PBEsol predicts that MoNi3 in Pmmn (+2.4% biaxial strain in the (001) plane) has a mean density of states in a window of roughly ±0.2 eV centred on EF of 0.867 states/eV per atom, a strain energy Es of 17.45 meV per atom and an average in-plane normal stress (+ tensile, − compressive) of 9.790 GPa.